{"compound": "hexagonal NiPdCo₄", "space_group": "P6̄m2", "method": "MS-B86bl", "density of states within about 0.2 eV of the Fermi energy [states/eV per atom]": 0.639, "electron spin polarization in an energy window around E_F [%]": -52.34, "largest on-site spin moment [Bohr magnetons]": 1.894}
{"compound": "TmBi2O4Cl", "space_group": "P4/mmm", "method": "PBEsol", "density of states within about 0.2 eV of the Fermi energy [states/eV per atom]": 0.773, "electron spin polarization in an energy window around E_F [%]": -100, "largest on-site spin moment [Bohr magnetons]": 1.822}